When orthorhombic MgSiN2 (under uniaxial strain of +2% in the [100] direction) is calculated with SevenNet-0 (machine-learned potential), the volume is 10.9 Å³ per atom.

When Co2FeSi [Fm-3m] is calculated with r2SCAN (remark: doubtful), the volume is 11.1 Å³ per atom.